RPBE on rescaled r2SCAN geometries run on hafnium carbide HfC (Fm-3m), one B atom captured by the C monovacancy (remark: not checked against measurements) finished: log10 of the vacancies per host atom needed to trap half of the B (100 °C) = -35.8, log10 of the vacancies per host atom needed to trap half of the B (400 °C) = -19.6, log10 of the vacancies per host atom needed to trap half of the B (800 °C) = -12.2